adsorbate-free TiC(100), ordered monolayer of the phosphonic acid C12H27O3P (R-PO(OH)2 → RPO3H* + ½ H2, R = dodecyl) / rev-vdW-DF2 (remark: this kind of calculation missed its lab check) / most stable coverage by energy per molecule (among 3.06, 3.57 and 4.29): 3.57 molecules/nm²
ZnO (P63mc), interstitial Cu at the threading mixed (a+c) dislocation, Burgers vector 1/3⟨11-23⟩, line along [0001], glide plane (1-100), lowest core structure found, one defect per 10.4 Å of line / HSE06 on r2SCAN geometries (remark: the same calculation in r2SCAN missed its lab check in Si; may not be converged with the cell's size) / defect–dislocation binding energy at EF = EV + 0.14 eV, positive for attraction: 1.74 eV / defect–dislocation binding energy at EF = EV + 2.45 eV, positive for attraction: 1.74 eV
otherwise clean GaAs(110), strained by +1.5% in its plane, reaction H* + H* → H2(g) (recombinative desorption) at two bonded surface atoms (Ga-H and As-H), 1.39 nm² cell / transition-state theory on rev-vdW-DF2//r2SCAN+rVV10 (remark: r2SCAN+rVV10 missed its lab check on barriers; a higher saddle may lie on the way) / log k (base 10, s⁻¹), 400 °C: 3.9 / log k (base 10, s⁻¹), 550 °C: 5.6 / log k (base 10, s⁻¹), 700 °C: 6.8
Ar impurity at the Σ9 (114)[11̄0] symmetric tilt grain boundary in body-centered cubic Mo, solute swapped for a Mo atom 1.4 Å from the plane of the boundary, one per 0.84 nm² of boundary area / r2SCAN (remark: this method missed its lab check) / solute binding energy relative to a substitutional site in bulk Mo, negative if bound: -2.30 eV
Si substituting for Ni at the coincidence interface of Si-terminated NiSi2(111) with O-terminated α-quartz SiO2(0001), antisite areal density 1/0.88 nm⁻², 7:4 coincidence-site supercell, twisted by 19.1°, with 2.4% and 2.4% strain on SiO₂ / r2SCAN (remark: not checked against measurements; an idealized interface, with no sites tried inside the SiO2; the partner has distorted) / solute segregation energy to the energetically preferred site from a substitutional site in bulk NiSi₂ (negative if bound): -1.06 eV
amorphous gallium zinc oxide with an atomic Ga:Zn ratio of 5:1, O atom (bonded to 3 Ga; 2.95 Å from the defect) at an O vacancy holding one H (charge +1; as H on metal; the missing O was bonded to 3 Ga; nearest metals Ga at 1.7 Å, Ga at 1.8 Å, Ga at 2.6 Å, Ga at 3.3 Å and Ga at 3.4 Å) / LAK on r2SCAN geometries (remark: such values missed their lab check; a learned potential made the glass; includes a lasting rearrangement of the glass) / NQCC C_Q for ¹⁷O: 5.69 MHz
CuAu-I ordered InGaAs2 (P-4m2), Sb on Ga's site, net spin 0 μB at charge +2 and 1 μB at charge +1 / DD-r2SCAN (remark: such barriers missed their lab check, and real ones can be far lower) / classical e⁻ capture barrier (CCD curve crossing, q_initial = +2): 0.00 eV / Marcus barrier for electron capture in charge state +2: 0.00 eV / classical barrier to hole trapping by the defect in charge state +1, from configuration-coordinate curves: 0.08 eV / Marcus activation energy for hole capture by the defect in charge state +1: 0.09 eV
bare Co(0001), ordered monolayer of the sulfonic acid C6H6O3S (R-SO3H → RSO3* + ½ H2, R = phenyl), 3.81 molecules per nm², 2 per cell / rev-vdW-DF2 / average number of molecule–surface bonds: 3 per molecule / mean molecule–substrate oxygen–cobalt bond distance: 2.11 Å
amorphous indium gallium oxide with an atomic In:Ga ratio of 1:5, O atom (of a hydroxyl; neighbours Ga at 2.00 Å (which has 5 O), In at 2.23 Å (6 O), Ga at 2.26 Å (6 O); H at 0.981 Å; 0.98 Å from the defect) at interstitial H (charge +1; as a hydroxyl; nearest metals Ga at 2.4 Å, Ga at 2.6 Å, Ga at 2.7 Å, In at 2.8 Å and In at 2.9 Å), broadening of 1 eV, energy axis shifted so the ZnO peak matches experiment / r2SCAN with a full core hole (remark: such values missed their lab check; a learned potential made the glass) / O K-edge absorption threshold (taken at a cross-section of 0.25 Mb): 533.82 eV / O K-edge XAS centroid (528–548 eV): 539.53 eV / 1st peak energy in O K-XANES (of 2 peaks): 536.0 eV / O K-edge XAS peak position (peak 2 of 2): 539.1 eV
gaseous YCl2(OtBu)⁺, doublet, cation of: (tert-butoxo)dichloroyttrium / ωB97X-D3(BJ) / center-to-ligand Y-Cl separation: 2.382 Å / R_Y–O: 2.187 Å / Cl-Y-Cl bond angle: 117 degrees / smallest angle subtended at yttrium by its chlorine and oxygen neighbours: 102 degrees / largest chlorine–yttrium–oxygen bond angle: 104 degrees
interstitial O near the interface of Si4O5N2 on Si(001), 0.6 Å into the Si from interface 1, bonded to 2 Si at charge 0 / HSE06 (remark: one site in one model; shallow levels aren't counted) / defect charge stable across the Si bandgap: 0.00 e
corundum (Al₂O₃), Mg_Al-Mg_Al complex, charge +1, spin 3/2, about C1 symmetry, nucleus: Mg with 6 O at 1.90 to 2.28 Å, part of the defect, 2.01 Å from the atom with the most spin / HSE06 (remark: the ground state is unsure) / ²⁵Mg quadrupolar coupling constant CQ: -8.19 MHz / ηQ: 0.31 / spin density integrated over the atom's Voronoi cell: 0.003 electrons / s-projected spin magnetization within the atom's PAW sphere: -0.002 electrons / site-projected net spin of p character (PAW sphere): -0.001 electrons / integrated d spin density inside the atomic PAW sphere: 0.001 electrons
Ga-substituted polar orthorhombic Hf₀.₇₅Zr₀.₂₅O₂ with Ga on 6.25% of cation sites and 1.56% of the O sites vacant to compensate it, zero stress, single Hf₂₃Zr₇Ga₂O₆₃ SQS, homogeneous polarization switching via Pbcm, O ions crossing the cation planes / PBEsol (remark: the same calculation in r2SCAN+rVV10 missed its lab check; real films switch at far lower fields) / intrinsic Ec from the steepest slope of the path (forward): 16.8 MV/cm / intrinsic coercive field from max. dE/dP along the path, backward switching: 15.9 MV/cm
initially clean Rh(100) after adsorption of 10.5 S atoms per nm², 1.15 nm² surface cell / r2SCAN+rVV10 (remark: a rebuilt layer, which a real surface needn't reach; its electronic state is in doubt; r2SCAN+rVV10's magnetism here may be an artefact) / nbb,broken per simulation cell: 12
bilayer WSSe with the S–S interface (Se–W–S/S–W–Se) and AbA BcB stacking, under a normal load of 2 GPa, stacking sequence read from the bottom, uppercase = anion / rev-vdW-DF2 (remark: not checked against measurements) / energy of the valence band top measured from the vacuum level above: -4.638 eV / E_CBM − E_vac (top side): -3.702 eV
(101) surface of α-cristobalite SiO₂ with OCH₃ at a coverage of 4.9 nm⁻², surface C atom (bonded to 3 H, and to Cl of the adsorbate; 0.5 Å above the adsorbate-free surface's top heavy atom) beside reacted AlCl3 (split into AlCl2 (on O) and CH3Cl (with CH3 from the slab, with no bond to the surface)), adsorbate coverage of 0.61 per nm² / PBEsol ΔSCF on r2SCAN+rVV10 geometries (remark: its lab check passed, but had no case like this; other products may be lower) / binding energy Eb of the carbon 1s level with respect to the vacuum level of the surface without adsorbates (calibrated to one measured line): 290.39 eV
reaction SiH₂Cl₂* → SiH₂Cl* + Cl* on Ni-terminated δ-Ni₂Si(100) (axes b < a < c) precovered with 2.9 CH₂CHCH₂ per nm², surface cell area 1.05 nm² / harmonic transition-state theory on r2SCAN+rVV10//rev-vdW-DF2 (remark: the same calculation in rev-vdW-DF2 missed its lab check on clean surfaces' barriers; the layer rearranges into a higher form than its reference, and a lower one may exist) / log10(kf/s⁻¹) at 200 °C: 1.7 / log10(kf/s⁻¹) at 300 °C: 3.6 / log10(kf/s⁻¹) at 400 °C: 5.0 / lg(k_rev/s⁻¹) at 300 °C, site-normalised, unit coverages: 2.0 / log10 of the reactive uptake coefficient at 300 °C, excluding site blocking by the layer: -0.2
bixbyite In₂O₃, Se_O, net spin moment: 0 μB for charge +4, 1 μB for charge +3 / HSE06 (remark: it has rearranged away from the named sites; one charge is never the lowest (negative U)) / (3+/4+) level relative to the valence band maximum: 2.01 eV / (3+/4+) level's depth below the conduction band minimum: 0.60 eV
reaction AlH3(N(CH3)3)* → AlH2(N(CH3)3)* + H* on Al-terminated Al3Ti(110) precovered with 7.1 CH3 per nm², surface cell area 1.4 nm² / optB88-vdW//rev-vdW-DF2 (remark: the same calculation in rev-vdW-DF2 missed its lab check on clean surfaces' barriers; the layer has a lower arrangement that the search missed; the layer rearranges into a higher form than its reference, and a lower one may exist; the search may have missed a lower arrangement of the layer; the layer is metastable) / transition-state energy relative to the gas-phase reactant: -0.53 eV / change in transition-state energy from the clean surface, with both energies relative to the gas: 0.74 eV
clean (0001) surface of hexagonal La₂O₃, N atom (bonded to 2 O and La of the surface) of reacted NF3 (split into NO (with O from the slab, on La and O) and 3 × F (on La)), adsorbate coverage of 0.83 per nm² / r2SCAN on r2SCAN+rVV10 geometries (remark: other products may be lower; a little less sure, as it converged slowly) / atoms-in-molecules (AIM) charge on N with the core vacancy present and its charge counted: 0.05 e / Bader electron gain ΔN of the adsorbate in response to core ionization (overestimates the transferred charge): 1.45
bulk crystalline MgF₂ (P42/mnm), etch reaction MgF2(s) + 2 C2H6(g) → Mg(C2H5)2(g) + 2 HF(g) / rev-vdW-DF2//r2SCAN+rVV10 (remark: only r2SCAN+rVV10 has a lab check's verdict) / overall reaction energy per atom removed: 8.25 eV
the aqueous cleavage of the Sn-O bond of Sn(CH3)(OH)2-OSn(OH)2CH3 (a cluster model of a tin-oxo resist) by H2O2 (keeping its O-O bond), 3 further explicit waters, etchant at 1 mol/L, a path on which the metal first binds the new group / PBE0-D3(BJ)/SMD//B3LYP-D4 (remark: this method missed its lab check; includes the metal's uptake of water; the metal may hold too few waters; forms with a further bridge, which can be much lower, were left out) / free energy of the product complex with respect to the isolated reactants at 25 °C: 2.8 kJ/mol
H-covered Si(110) surface, apart from the reacting sites, reaction CH3* + H* → CH4(g) (recombinative desorption) at two top atoms that face each other across a trough (Si-CH3 and Si-H), 1.25 nm² surface cell / transition-state theory on r2SCAN+rVV10 (remark: this method missed its lab check on barriers) / log10 of the rate constant in s⁻¹ from the start of the path at 400 °C: -8.3 / log10 of the rate constant in s⁻¹ from the start of the path at 600 °C: -3.3 / log10 of the rate constant in s⁻¹ from the start of the path at 800 °C: -0.2 / log10 of the rate constant in s⁻¹ from the start of the path at 1000 °C: 1.9
amorphous In-Ga-Zn oxide (In:Ga:Zn = 2:3:1), O atom (bonded to 2 In, 1 Ga and 1 Zn; 3.00 Å from the defect) at interstitial H (charge -1; as a hydroxyl; nearest metals Zn at 2.3 Å, Zn at 2.4 Å, In at 2.6 Å, Ga at 2.6 Å and Ga at 2.7 Å) / r2SCAN (remark: such values missed their lab check; a learned potential made the glass; metals trap two of the electrons, and in HSE06 such forms are almost never as stable as charge +1; includes a lasting rearrangement of the glass) / NQCC C_Q for ¹⁷O: -2.17 MHz / asymmetry parameter η of the electric field gradient tensor: 0.51
rhombohedral LaAlO3 (R-3c), As migration by the interstitial mechanism, path: the lowest for long-range travel, charge -1 / r2SCAN (remark: rough, as the host's stress is far from linear; depends on the cell's size; a rival form or path lies close; not checked against measurements) / volume of migration, defined as +∂Em/∂p: 7.5 Å³ / biaxial strain sensitivity of the activation energy for migration, (001) plane, tension positive: -114 meV/% / min. dE_m/dε over orientations (uniaxial stress ∥ [100], tensile ε > 0): -136 meV/% / maximum strain derivative of the migration barrier over orientations, uniaxial stress along [100] (tensile strain positive): 32 meV/%
F on N's site with added H near the interface of SiO2 on the polar faces of GaN, depth 3.2 Å in the GaN, Ga-polar (0001) face against SiO₂, interface 1 / HSE06 (remark: one site in one model; not checked against measurements) / hydrogen binding energy (> 0 if bound) relative to the interstitial 4.8 Å within GaN, EF at mid-gap of GaN: 0.25 eV / binding energy (positive if bound) relative to interstitial H 4.8 Å into the GaN, Fermi level at the CBM of GaN: 1.32 eV
zinc-blende AlAs (F-43m), vacancy of As, net spin 0 μB at charge +3 and 1 μB at charge +2 / HSE06 (remark: one charge is never the lowest (negative U); other motions may carry the capture; such barriers missed their lab check, and real ones can be far lower) / Marcus barrier for electron capture in charge state +3: 0.58 eV
In-Ga-Zn oxide (amorphous, 1:4:1 metal atomic ratio), O atom (bonded to 1 In and 2 Ga; 3.51 Å from the defect) at interstitial H (charge +1; as a hydroxyl; nearest metals Zn at 2.4 Å, In at 2.7 Å, In at 2.8 Å, Zn at 2.9 Å and Ga at 3.2 Å) / r2SCAN (remark: such values missed their lab check; a learned potential made the glass) / NQCC C_Q for ¹⁷O: 5.19 MHz / asymmetry parameter η of the electric field gradient tensor: 0.18
(101̄4)-oriented MnCl₂ surface, reaction Mn* + 2 Cl* + CH3SH(g) → Mn vacancy + MnCl(SCH3)(g) + HCl(g) at a top Mn atom (originally bonded to 5 Cl), 1.58 nm² surface cell / RPBE//r2SCAN+rVV10 (remark: r2SCAN+rVV10 missed its lab check on which materials etch) / overall reaction energy per atom removed: 1.73 eV
bare β-Si₃N₄(0001) slab, etch step Br2(g) → Br (on 1 N and 1 Si) + Br (on 1 Si) (Br2 breaking its Br-Br bond), 1.50 nm² surface cell / r2SCAN+rVV10 (remark: the surface is metastable, as it has a lower form; so low a frequency is only rough) / transition-state imaginary frequency ν‡ (lower limit): 51 1/cm
thermal ALD of Ti5Si3 on Si/Ti-terminated Ti5Si3(0001) from TiCpCl3, then SiH2I2, doses: 10 Pa for 2 s then 100 Pa for 10 s, with 5 s purges / a mean-field microkinetic model on rev-vdW-DF2 (worse than guessing on published processes) (remark: this model missed its lab check; the model has no sink for the precursor's carbon, so any that stays limits growth; no growth of Ti5Si3; that may be false, as this functional puts deposition too far uphill; not yet steady) / net Si deposition per ALD cycle at 200 °C: 0.026 atoms/nm² / net Ti deposition per ALD cycle at 200 °C: 0.013 atoms/nm²
cubic OsAl (No. 221), isolated 0.75 nm thick (100) slab, 5-layer slab, Al-terminated on both sides / r2SCAN (remark: not checked against measurements) / energy ΔE above the bulk crystal at T = 0 K with Al metal as the reservoir for atoms in excess of stoichiometry: 0.197 eV per atom / surface energy per nominal area at 0 K (excess atoms referenced to Al metal): 0.88 J m⁻²